DFT results

| crystal | symmetry | observed | theory | remark | result |
|---|---|---|---|---|---|
| YSi₂(001) (I4₁/amd) on top of CaSnO₃(010) (Pnma) | - | - | r²SCAN+rVV10 | - | minimum distance across the interface d_min 1.72 Å; dipole-induced potential shift at the interface 1.25 eV |
| CaI2 on PtO2 | - | - | r²SCAN+rVV10 with HSE06 band edges | this method failed a lab check: barrier for holes | barrier height for holes going from PtO₂ to CaI₂ -1.11 eV |
| YRh₂(100) (Fd3̄m) on top of GaN(112̄0) (P6₃mc) | - | - | r²SCAN+rVV10 | this method failed a lab check: work of separation | work of separation 2.65 J/m² |
| ZrS3 on SnSe2 | - | - | r²SCAN+rVV10 | - | Eb 14.5 meV/Å²; interlayer distance 3.38 Å; interface dipole (ID) -0.0807 eV |
| PtSeS/WTeS heterobilayer | - | - | r²SCAN+rVV10 with HSE06 band edges | this method failed a lab check: barrier for holes | barrier height for holes going from WTeS to PtSeS 0.677 eV |
| PbZrO₃(001) (Pbam)/ZnSiAs₂(101) (I4̄2d) | - | - | r²SCAN+rVV10 with HSE06 band edges | - | barrier height for holes going from PbZrO₃ to ZnSiAs₂ -1.57 eV; barrier height for electrons going from ZnSiAs₂ to PbZrO₃ 0.270 eV |
| Ba₃Nb₂O₈(0001) (R3̄m) on top of InS(101) (Pnnm) | - | - | r²SCAN+rVV10 | - | work of separation 0.714 J/m²; minimum distance across the interface d_min 2.18 Å; dipole-induced potential shift at the interface -2.95 eV |
| Ag(110) (Fm3̄m) on top of Li₂CN₂(101) (I4/mmm) | - | - | r²SCAN+rVV10 | this method failed a lab check: work of separation | work of separation 0.482 J/m² |
| Fd-3m SrPd2(111) on P63/mmc MoS2(0001) | - | - | r²SCAN+rVV10 with HSE06 band edges | this method failed a lab check: a barrier's change between two metals on one substrate | n-SBH 0.367 eV; p-SBH 1.08 eV |
| MgS(100) (Fm3̄m) covered by BaPd(111) (Cmcm) | - | - | r²SCAN+rVV10 with HSE06 band edges | this method failed a lab check: a barrier's change between two metals on one substrate | n-SBH 0.916 eV; p-SBH 2.92 eV |
| SrHCl(001) (P4/nmm) on top of LaSF(001) (P4/nmm), fit 2 | - | - | r²SCAN+rVV10 | - | work of separation 0.212 J/m²; minimum distance across the interface d_min 3.34 Å; dipole-induced potential shift at the interface -0.210 eV |
| MoP₂(010) (Cmc2₁) on top of Cu(100) (Fm3̄m) | - | - | r²SCAN+rVV10 | - | work of separation 2.27 J/m²; minimum distance across the interface d_min 2.24 Å; CPD 0.292 eV |
| PoO₂(111) (Fm3̄m) covered by Sn(100) (I4₁/amd) | - | - | r²SCAN+rVV10 with HSE06 band edges | this method failed a lab check: a barrier's change between two metals on one substrate | p-SBH 2.44 eV |
| WTeS/MoSeTe heterobilayer | - | - | r²SCAN+rVV10 with HSE06 band edges | this method failed a lab check: barrier for holes | barrier height for holes going from MoSeTe to WTeS 0.951 eV |
| Im-3m Ta(110) on P212121 GeF2(101) | - | - | r²SCAN+rVV10 with HSE06 band edges | this method failed a lab check: a barrier's change between two metals on one substrate | n-SBH 1.66 eV; p-SBH 3.48 eV |
| HoTl(110) (Pm3̄m) on top of As₂Se₃(010) (P2₁/c) | - | - | r²SCAN+rVV10 | - | minimum distance across the interface d_min 2.65 Å; dipole-induced potential shift at the interface -0.999 eV |
| AuAl₂ contact on In₂AsP(110) | - | - | r²SCAN with HSE06 band edges | this method failed a lab check: a barrier's change between two contacts on one III–V crystal; this method failed a lab check: a barrier's change between two nitrides or other such compounds on Si or Ge | n-SBH -0.189 eV; p-SBH 0.940 eV |
| Au(111) (Fm3̄m) on top of GdAlO₃(110) (Pnma), fit 2 | - | - | r²SCAN+rVV10 | - | minimum distance across the interface d_min 2.28 Å; dipole-induced potential shift at the interface 0.949 eV |
| Ca2Pt3O8 | R-3m | - | G0W0@r²SCAN | - | calculated Eg,dir − Eg (G0W0, no excitonic effects) 0.13 eV |
| TiSb₂(110) (I4/mcm) on top of NbGa₃(112) (I4/mmm) | - | - | r²SCAN+rVV10 | - | work of separation 2.20 J/m²; minimum distance across the interface d_min 2.71 Å; CPD 0.275 eV |
| cohenite (iron carbide) | - | saturation moment per atom = 1.2 μB (cementite, 291 K, average per Fe atom at 18 C) | r2SCAN | - | magnetization M 1.75 μB per atom |
| P63/mmc InSe(0001) on F-43m GaP(111)B | - | - | r²SCAN+rVV10 | - | work of separation 0.368 J/m²; minimum distance across the interface d_min 2.53 Å; dipole-induced potential shift at the interface -0.680 eV |
| Cd contact on AlGaSb₂(110) | - | - | r²SCAN with HSE06 band edges | this method failed a lab check: a barrier's change between two contacts on one III–V crystal; this method failed a lab check: a barrier's change between two nitrides or other such compounds on Si or Ge | n-SBH 0.651 eV; p-SBH 0.197 eV |
| GaN(110) (F4̄3m)/CdTe(110) (F4̄3m) | - | - | r²SCAN+rVV10 with HSE06 band edges | - | barrier height for holes going from GaN to CdTe -1.07 eV; barrier height for electrons going from CdTe to GaN 0.646 eV |
| P4/mmm TiAl(001) on Fm-3m BaSe(100), fit 2 | - | - | r²SCAN+rVV10 | this method failed a lab check: work of separation | work of separation 1.24 J/m² |
| La3 Ni6 Zn5 | Immm | - | r2SCAN | - | heat of formation -0.34 eV atom⁻¹ |
| Sc on BP(001) | - | - | r²SCAN with HSE06 band edges | this method failed a lab check: a barrier's change between two contacts on one III–V crystal; this method failed a lab check: a barrier's change between two nitrides or other such compounds on Si or Ge | n-SBH 1.00 eV; p-SBH 0.947 eV |
| In₀.₁₈₇₅Al₀.₀₆₂₅Ga₀.₇₅As/Al₀.₅Ga₀.₅As₀.₇₅Sb₀.₂₅ interface grown on GaAs(001) | - | - | HSE06 with spin–orbit coupling | - | barrier height for electrons going from In₀.₁₈₇₅Al₀.₀₆₂₅Ga₀.₇₅As to Al₀.₅Ga₀.₅As₀.₇₅Sb₀.₂₅ 0.434 eV; barrier height for holes going from In₀.₁₈₇₅Al₀.₀₆₂₅Ga₀.₇₅As to Al₀.₅Ga₀.₅As₀.₇₅Sb₀.₂₅ -0.111 eV; calculated band gap Eg of In₀.₁₈₇₅Al₀.₀₆₂₅Ga₀.₇₅As 1.12 eV; calculated band gap Eg of Al₀.₅Ga₀.₅As₀.₇₅Sb₀.₂₅ 1.44 eV |
| Co(0001) (P6₃/mmc) on top of Mg₃Sb₂(011̄1) (P3̄m1), fit 2 | - | - | r²SCAN+rVV10 | - | minimum distance across the interface d_min 2.50 Å; dipole-induced potential shift at the interface -0.0500 eV |
| W₂C(010) (Pbcn) on top of AlB₂(0001) (P6/mmm) | - | - | r²SCAN+rVV10 | - | work of separation 4.48 J/m²; minimum distance across the interface d_min 1.73 Å; CPD -1.24 eV |
| BAsO₄(100) (I4̄) on top of CdTe(110) (F4̄3m) | - | - | r²SCAN+rVV10 | - | work of separation 0.379 J/m²; minimum distance across the interface d_min 2.40 Å; dipole-induced potential shift at the interface -0.310 eV |
| Re(0001) (P6₃/mmc) on top of RbLaO₂(0001) (R3̄m) | - | - | r²SCAN+rVV10 | this method failed a lab check: work of separation | work of separation 0.454 J/m² |